Computed values

| Compound | Symmetry | Case | Method | Lattice thermal conductivity along [001] at 300 K obtained by solving the BTE with r2SCAN force constants [W/m-K] |
|---|---|---|---|---|
| K2HgSnTe4 | I-42m | temperature: 300 | r2SCAN+rVV10 | 1.11 |
| BaPt₄As₆ | C2/c | temperature: 300 | r2SCAN | 8.35 |